When the Hg(Li) defect in LiGaS₂ (lithium gallium sulfide) (space group R3m) (1 out of 7) is calculated with MACE-MPA-0+D3(BJ) (machine-learned potential), the substitution energy E_sub is 2.23 eV. When the Sn(Sb) defect in Ga₃As₂Sb (space group P3m1) (1 out of 4) is calculated with DFT (PBEsol), the substitution energy E_sub is 0.51 eV. We ran revTPSS on the Ge(In) defect in ordered In₀.₂Ga₀.₈P₀.₄As₀.₆ (space group R3m) (1 out of 4) (remark: doubtful: it includes the strain energy of another functional's geometry) and found that its substitution energy E_sub is 0.66 eV. When the Cu(Ag) defect (9-fold site) in Ag₅O₆I (space group R3̄c) (1 out of 10) is calculated with PBE+D4 (remark: doubtful: it includes the strain energy of another functional's geometry), the substitution energy E_sub is 0.04 eV. When the Ga(Si) defect in CaMnSi (space group P4/nmm) (1 out of 8) is calculated with DFT-LDA (remark: doubtful: it includes the strain energy of another functional's geometry), the substitution energy E_sub is 0.74 eV. When the Fe(Ru) defect in MgRuSn₄ (space group I4/mcm) (1 out of 4) is calculated with DFT (PBEsol), the substitution energy E_sub is 1.03 eV. When the Si(Sb) defect in zinc-blende gallium antimonide (space group F4̄3m) (1 out of 16) is calculated with DFT (PBEsol) (remark: doubtful), the substitution energy E_sub is 0.59 eV. We ran DFT (PBEsol) on the As(Si) defect in A15 trichromium silicide (1 out of 8) and found that its substitution energy E_sub is 0.94 eV. When the Cd(Sc) defect in ScGaZnO₄ (space group R3m) (1 out of 4) is calculated with PET-OMat-S (machine-learned potential), the substitution energy E_sub is 7.53 eV. When the Mg(Sn) defect in ordered Si₀.₅Ge₀.₂₅Sn₀.₂₅ (space group R3m) (1 out of 7) is calculated with DFT-LDA (remark: doubtful: it includes the strain energy of another functional's geometry), the substitution energy E_sub is 0.53 eV. We ran AM05 on the Nb(Te) defect in trirutile iron tellurate (1 out of 4) (remark: not the ground state; doubtful: it includes the strain energy of another functional's geometry) and found that its substitution energy E_sub is -5.61 eV. We ran PET-OMAD-S (machine-learned potential) on the Al(Si) defect (site 4 of 9) in ordered Ge₀.₅Si₄.₅C (space group Cm) (1 out of 18) and found that its substitution energy E_sub is 0.50 eV.